{"compound": "aqueous cleavage of the Sn-O bond of Sn(OH)3-OZn(OH)(H2O)2 (a cluster model of an oxide of In, Ga, Zn or Sn, such as IGZO or ITO) by F⁻", "system": "with 3 extra explicit water molecules and 1 M etchant, route where the new group first attaches to the metal", "method": "ωB97M-V/SMD//B3LYP-D4", "remark": "this method missed its lab check; the metal has fewer neighbors than in many solids, so may react far more easily than its film; the metal may hold too few waters; ωB97M-V's barriers on metals are below measured ones; forms with a further bridge, which can be much lower, were left out", "Gibbs free energy barrier at 25 °C (largest rise from the reactants or any preceding minimum) [kJ/mol]": 56.6, "log10 of the per-bond transition state theory rate in s⁻¹ at 25 °C in 1 M etchant": 2.9}